Computed values

We ran r2SCAN on interstitial oxygen at the asymmetric 35.4° Σ27 grain boundary (1 -4 1)/(-11 -4 5) in face-centred cubic iridium (site 64 of 123, sorted from most to least stable with an ML potential, 1.06 solute atoms nm⁻²) and found that its shortest O-Ir distance is 1.97 Å, its Bader charge of the O solute is -0.93 e and its Voronoi volume of the O solute is 11.0 Å³.